Calculated properties

1. monoclinic ordered Hf₀.₂₅Zr₀.₅Ti₀.₂₅N in C2/m, No. 12, +2% uniaxial strain along [001]: DFT (r2SCAN) density of electronic states g(E) within roughly 0.2 eV on either side of the Fermi level 0.367 states/eV per atom, strain energy per atom 4.873 meV/atom, uniaxial normal stress (compression negative) 6.869 GPa
2. monoclinic ordered Al₀.₅Ga₀.₅P₀.₂₅As₀.₇₅ in Pm, No. 6: vdW-DF-cx calculated minimum direct band gap 1.463 eV
3. orthorhombic Pb₃SeO₆ in Cmcm, No. 63: r²SCAN+rVV10 formation enthalpy -1.13 eV per atom
4. tetragonal Ta₂V₂Ni₂B in I4̄m2, No. 119: DFT (PBE) total magnetic moment per atom 0.05 μ_B/atom
5. monoclinic Co₃Cu₂ in C2/m, No. 12, +0.8% biaxial strain in the (100) plane: DFT (PBE) density of electronic states g(E) within roughly 0.2 eV on either side of the Fermi level 1.008 states/eV per atom, degree of spin polarisation around E_F -68.70 %, largest local spin magnetic moment μ_spin 1.609 μ_B
6. orthorhombic strontium stannate in Pnma, No. 62: DFT (r2SCAN) density 6.337 g/cm³, average nearest-neighbor distance ⟨d_NN⟩ 2.155 Å, lattice parameter a 5.740 Å, unit-cell parameter b 8.101 Å, cell length c 5.732 Å, Sr-site bond length averaged over the 8 nearest neighbours 2.694 Å [observed: density 6.434 g/cm³ (perovskite, from unit-cell volume), a = 4.033 Å (perovskite, on the paper's own axes)]
7. PdSe in P63/mmc: DFT (r2SCAN) (remark: doubtful: it includes the strain energy of another functional's geometry) formation enthalpy -0.30 eV per atom
8. hexagonal VMoN₂ in P6̄m2, No. 187: DFT (PBEsol) density of electronic states g(E) within roughly 0.2 eV on either side of the Fermi level 0.523 states/eV per atom